First-principles data

crystal	system	functional	remark	isotropic ⁸⁹Y hyperfine coupling a [MHz]	axial ⁸⁹Y hyperfine coupling b (A∥ = a + 2b) [MHz]
cubic yttrium oxide	(Hf_Y + Al_Y) complex, charge 0, spin 1/2, on the Y site with 6 O at a mean 2.28 Å and the Y site with 6 O at a mean 2.28 Å, about C1 symmetry, nucleus: Y with 6 O at 2.30 to 2.36 Å, 3.77 Å from the atom with the most spin	r²SCAN on HSE06 geometries	hardly checked against measurements for such a metal; the orbital term is left out, and may be large; the isotropic part lacks core polarization	-31.9	-3.61